Calculated properties

CaY<sub>2</sub>Ga<sub>6</sub> [P6/mmm] by r²SCAN → volume 21.4 Å^3/atom
antimony(III) sulfide [Fdd2] by r²SCAN → net magnetization 0.00 μB/atom